Computed values

CaZrSiGeO7 (space group P1)
functional: vdW-DF2
remark: doubtful: it includes the strain energy of another functional's geometry
formation energy: -3.02 eV/atom